DFT results

## intermetallic SrCaAuZn [Amm2, no. 38]
r2SCAN meta-GGA results
density of states at the Fermi level: 0.61 per eV per atom

## intermetallic Ag4AuGa3 [I4/mmm, no. 139]
r2SCAN meta-GGA results
density of states at the Fermi level: 0.30 per eV per atom

## intermetallic YPdGa4 [Cmcm, no. 63]
r2SCAN meta-GGA results
density of states at the Fermi level: 0.26 per eV per atom

## copper chromium titanium selenide Cu3Cr4Ti2Se12 [C2/c, no. 15]
r2SCAN meta-GGA results
density of states at the Fermi level: 0.24 per eV per atom

## intermetallic YMg5Au2 [Immm, no. 71]
r2SCAN meta-GGA results
density of states at the Fermi level: 0.47 per eV per atom

## intermetallic Pd2PtZn4 [Cmmm, no. 65]
r2SCAN meta-GGA results
density of states at the Fermi level: 0.28 per eV per atom

## yttrium cobalt germanide Y2CoGe3 [Pmm2, no. 25]
r2SCAN meta-GGA results
density of states at the Fermi level: 0.34 per eV per atom

## BaPt4In [F-43m]
r2SCAN meta-GGA results
density of states at the Fermi level: 0.30 per eV per atom